1. amorphous In-Ga oxide (In:Ga = 2:1), O atom (bonded to 3 Ga at 1.90 to 1.97 Å), defect-free, quenched sample 2: r2SCAN with semicore states (remark: such values missed their lab check; a learned potential made the glass) oxygen-17 quadrupolar coupling C_Q 5.05 MHz
2. amorphous Ga-Zn oxide (Ga:Zn = 5:1), O atom (bonded to 4 Ga at 1.90 to 2.17 Å), defect-free, quenched sample 1: r2SCAN with semicore states (remark: such values missed their lab check; a learned potential made the glass) oxygen-17 quadrupolar coupling C_Q 2.71 MHz
3. amorphous ternary oxide containing indium and zinc in a mole ratio of 1 to 3, O atom (bonded to 1 In and 4 Zn; 2.82 Å from the defect) at an O vacancy holding one H (charge -1; as H on metal; the missing O was bonded to 2 In and 2 Zn; nearest metals Zn at 1.8 Å, In at 2.0 Å, In at 2.3 Å, Zn at 2.4 Å and Zn at 3.3 Å): HSE06 on r2SCAN geometries (remark: such values missed their lab check; a learned potential made the glass; it may ionize in a larger cell; metals trap two of the electrons, and in HSE06 such forms are almost never as stable as charge +1) oxygen-17 quadrupolar coupling C_Q 1.80 MHz
4. amorphous oxide with a metal composition of In:Ga:Zn = 10:1:1, O atom (bonded to 3 In; 3.77 Å from the defect) at interstitial H (charge -1; as a hydroxyl; nearest metals In at 2.4 Å, In at 2.5 Å, In at 2.5 Å, In at 2.6 Å and In at 3.1 Å): LAK on r2SCAN geometries (remark: such values missed their lab check; a learned potential made the glass; it may ionize in a larger cell; metals trap two of the electrons, and in HSE06 such forms are almost never as stable as charge +1; includes a lasting rearrangement of the glass) oxygen-17 quadrupolar coupling C_Q 3.70 MHz